Formula  System  Functional  Remark  Result
gas-phase electron-impact dissociative ionization Mn(OH) + e⁻ → OH⁺ + Mn + 2e⁻  -  ωB97M-V//ωB97X-D3(BJ)  not checked against measurements  reaction threshold energy from thermochemistry at 0 K 16.08 eV
gas-phase reaction Ge(SiMe3)Cl3 → GeCl3 + SiMe3  -  PBE0-D3(BJ)  -  reactant Ge-Si distance to the leaving group 2.392 angstrom; cumulative Wiberg-Mayer bond order of the leaving ligand to the remaining fragment 0.80; relaxed force constant (1/compliance constant) of the scissile bond 148 N/m; QTAIM charge of the leaving ligand in the reactant 0.62 e; electronic bond dissociation energy without fragment relaxation 333 kJ/mol
neutral Rh atom interacting with a neutral Ta atom in vacuum  projectile: Ta, target: Rh at rest, energy: lab frame, scattering: classical, potential: repulsive part, state: lowest found  scalar-relativistic r²SCAN  not checked against measurements  nuclear stopping cross-section S_n(E) at E = 276 eV 599 eV Å²; nuclear stopping cross-section S_n(E) at E = 828 eV 1230 eV Å²; nuclear stopping cross-section S_n(E) at E = 2758 eV 2460 eV Å²; nuclear stopping cross-section S_n(E) at E = 8275 eV 4180 eV Å²
Zn-precovered Mo(110) (14.3 Zn per nm²) with adsorbed MoOCl4  cell cross-section 1.12 nm^2  rev-vdW-DF2  -  smallest bond length between Cl of the adsorbate and Zn of the surface 2.46 angstrom; largest Mo-Cl bond length inside the adsorbate 2.43 angstrom; intramolecular Mo–O bond length of the adsorbed species 1.66 angstrom
silanol-terminated SiO2 (α-cristobalite, (101) face) with 4.9 single ≡Si–OH sites per nm²  adsorbed product of the step O-H* + O-HfCl3* → (O)2HfCl2* + HCl (earlier: HfCl4 binds at O-H and loses Cl as HCl), surface coverage 0.61 nm⁻²  r²SCAN on r²SCAN+rVV10 geometries  the product may have lower forms  adsorbate-induced vacuum level shift relative to the adsorbate-free surface 0.12 eV
Sb-substituted 3C-SiC (F-43m, 1.56% of the Si sublattice, dopant concentration 7.6×10²⁰ cm⁻³)  non-SOC calculation, ordered array of neutral impurities, host at its undoped r2SCAN lattice constants  HSE06 on r²SCAN geometries  this method missed its lab check  calculated doping-induced change in the separation of the host-like conduction and valence band edges -0.042 eV
gas-phase dissociation ScCl2(SMe)⁺ → ScCl2 + SMe⁺  -  ωB97M-V//ωB97X-D3(BJ)  not checked against measurements; unsure, as CCSD(T) disagrees  dissociation energy D_0 3.89 eV
amorphous indium gallium zinc oxide with an atomic ratio of In:Ga:Zn = 3:2:1  O atom (bonded to 1 In and 2 Ga; 3.30 Å from the defect) at an O vacancy (charge 0; the missing O was bonded to 2 In, 1 Ga and 1 Zn; nearest metals Zn at 1.7 Å, Ga at 1.7 Å, In at 2.6 Å, In at 3.0 Å and In at 3.7 Å)  r²SCAN  such values missed their lab check; a learned potential made the glass  ¹⁷O quadrupole coupling C_Q (eQV_zz/h) -4.19 MHz; EFG tensor asymmetry 0.80
(0001) surface of β-Si3N4 with 6.0 OH and 6.0 NH groups per square nanometre  reaction MoO2Br2 → MoO2Br2(HO)* (in which the surface's Si-O bond parts, with what it took from the surface in brackets), simulation cell cross-section 1.50 nm²  HSE06-D3(BJ)//r²SCAN+rVV10  r2SCAN+rVV10 missed its lab check on barriers; the slab has a lower form  E_a from the adsorbed state 1.63 eV; E_TS − E(separated reactants) 0.72 eV
Ge(110) surface with H termination  reaction SiH2Cl2(g) + H* → SiH2Cl* + HCl(g) (exchange with a surface group; the two bonds swap partners) at a surface Ge atom, periodic surface cell, 1.36 nm²  transition-state theory on ωB97M-V//r²SCAN+rVV10  not checked against measurements  log10 of the gas-surface reaction rate in s⁻¹ per free site at a reactant gas pressure of 1 Torr and 300 °C -17.2; log10 of the gas-surface reaction rate in s⁻¹ per free site at a reactant gas pressure of 1 Torr and 400 °C -14.3; log10 of the gas-surface reaction rate in s⁻¹ per free site at a reactant gas pressure of 1 Torr and 500 °C -12.1; log10 of the rate constant in s⁻¹ from the adsorbed state at 300 °C -8.8; log10 of the rate constant in s⁻¹ from the adsorbed state at 400 °C -5.6; log10 of the rate constant in s⁻¹ from the adsorbed state at 500 °C -3.3
bare Cu(111) following oxygen adsorption, 1.5 × 10¹⁴ cm⁻² O added  removal of one surface atom as Cu(g), 0.66 nm^2 surface supercell  rev-vdW-DF2//r²SCAN+rVV10  not checked against measurements; an upper bound  lowest removal energy found among the sites, with any ligands supplied by the surface 4.65 eV
Ba-doped tetragonal (P42/nmc) ZrO2 with Ba on 3.12% of cation sites and compensating vacancies on 1.56% of O sites  film constrained in plane to the (111) net of the polar phase, biaxially strained by -2%, own lowest-energy orientation, alloy modeled by one Zr31BaO63 SQS  HSE06 on r²SCAN+rVV10 geometries  the same calculation in r2SCAN+rVV10 missed its lab check; the tetragonal cell is distorted, and is tetragonal only on average  energy referenced to the polar Pca21 film -3.6 meV per formula unit
a-InGaZnO4 (cooling rate 3 K/ps)  O atom (bonded to 1 In and 2 Ga; 3.15 Å from the defect) at interstitial H (charge +1; as a hydroxyl; nearest metals Zn at 2.4 Å, In at 2.6 Å, In at 2.7 Å, In at 2.8 Å and In at 2.8 Å)  HSE06 on r²SCAN geometries  such values missed their lab check; a learned potential made the glass  ¹⁷O quadrupole coupling C_Q (eQV_zz/h) 4.56 MHz
the gas-phase protolysis RhH(CO)4 + HCOOH → Rh(HCOO)(CO)4 + H2  -  PBE0-D3(BJ)//ωB97X-D3(BJ)  the same calculation in ωB97M-V missed its lab check on transition metals' reaction enthalpies  enthalpy change of the reaction at 298 K 61.6 kJ/mol
neutral H atom interacting with a neutral Ni atom in vacuum  collision: head-on, energy: CM frame, electronic state: lowest found  scalar-relativistic CCSD(T)  not checked against measurements  minimum internuclear distance at a collision energy of 1000 eV 0.1566 angstrom; minimum internuclear distance at a collision energy of 3000 eV 0.0781 angstrom
a free-standing (010) film of 6 cation layers cut from polar orthorhombic (Pca21) ZrO2  polar axis c, with 1 HF taken up on each face per 27 Å² cell  PBEsol on r²SCAN+rVV10 geometries  not checked against measurements  surface energy γ (mean of both faces, relative to the crystal and free HF at 0 K) 0.42 J m-2; relative energy (references: bulk monoclinic P21/c and free HF, 0 K) 170.6 meV per cation; bulk energy of the parent phase with respect to monoclinic P21/c bulk 52.3 meV per cation; integral adsorption energy per HF, starting from the uncovered film (negative for exothermic uptake) -2.150 eV